Simulation summary

bare (010) surface of NiSi (space group Pnma, b < a and b < c), C atom (bonded to 2 H, C and Al, and to Ni of the surface) of intact adsorbed AlEt3, coverage = 0.89/nm2 | PBEsol ΔSCF on r2SCAN+rVV10 geometries (remark: its lab check passed, but had no case like this; the thin slab distorts; the surface is metastable, as it has a lower form; at best metastable, as a reacted form is lower) | Fermi-referenced C 1s XPS binding energy calibrated to a single measured peak 283.81 eV
clean RuAl(110), C atom (in C11H22HfN3; bonded to H and 2 C) of reacted HfCp(NMe2)3 (split into C11H22HfN3 (on Al and Ru) and H (on Ru)), coverage = 1.00/nm2 | RPBE ΔSCF on r2SCAN+rVV10 geometries (remark: its lab check passed, but had no case like this; other products may be lower) | Fermi-referenced C 1s XPS binding energy calibrated to a single measured peak 283.76 eV
clean NiAl(110), C atom (bonded to 2 O and C) of intact adsorbed acetic acid, coverage = 1.08/nm2 | PBEsol ΔSCF on r2SCAN+rVV10 geometries (remark: its lab check passed, but had no case like this; at best metastable, as a reacted form is lower) | Fermi-referenced C 1s XPS binding energy calibrated to a single measured peak 287.75 eV
gaseous isopropylamine (iPrNH2), C atom (bonded to 3 H and C; one of 2 alike), isolated molecule | HSE06 ΔSCF on r2SCAN+rVV10 geometries | C 1s core-electron binding energy (CEBE) relative to vacuum after calibration to a single measured line 290.46 eV | C 1s core-level shift with respect to C bound to 4 H atoms in gaseous CH4 -0.38 eV
pristine Mo(110), C atom (in CH3; bonded to 3 H, and to 3 Mo of the surface; one of 2 alike) of the adsorbed product of the step AlMe2* → AlMe* + Me* (earlier: AlMe3 monomer dissociates at its bond to Me), coverage = 0.89/nm2 | r2SCAN ΔSCF on r2SCAN+rVV10 geometries (remark: its lab check passed, but had no case like this; the product may have lower forms) | Fermi-referenced C 1s XPS binding energy calibrated to a single measured peak 284.17 eV
α-cristobalite SiO2(101) surface with 4.9 single silanol groups per nm², C atom (in a molecule with no bond to the surface; bonded to 3 H and C; one of 3 alike) of intact adsorbed NEt3, coverage = 0.61/nm2 | r2SCAN ΔSCF on r2SCAN+rVV10 geometries (remark: its lab check passed, but had no case like this) | C 1s XPS peak position on a binding-energy scale zeroed at the adsorbate-free surface's vacuum level and calibrated with one measured line 290.39 eV
Ir(111), with a quarter layer of O in fcc hollows (2×2), C atom (in CH3Zn; bonded to 3 H and Zn) of reacted ZnMe2 (split into CH3Zn (on Ir) and CH3 (on Ir)), coverage 0.98 per nm² | RPBE ΔSCF on r2SCAN+rVV10 geometries (remark: its lab check passed, but had no case like this; other products may be lower) | Fermi-referenced C 1s XPS binding energy calibrated to a single measured peak 282.81 eV
bare CoSi2(111) slab whose topmost trilayer is Si–Co–Si, C atom (in C6H18N3Sn; bonded to 3 H and N; one of 6 alike) of reacted Sn(NMe2)4 (split into C6H18N3Sn (on Co and Si) and C2H6N (on Si)), coverage = 0.91/nm2 | RPBE ΔSCF on r2SCAN+rVV10 geometries (remark: its lab check passed, but had no case like this; other products may be lower) | Fermi-referenced C 1s XPS binding energy calibrated to a single measured peak 285.56 eV